First-principles data

trigonal MoP₃TaW (P3m1) (+3% uniaxial strain along [0001]) was studied in DFT (LDA), where its calculated electronic band gap equals 0.00 eV.